Computed values

Compound; Symmetry; Theory; Volume [Å³/atom]
Cs2Te; Pnma, No. 62; r2SCAN; 53.2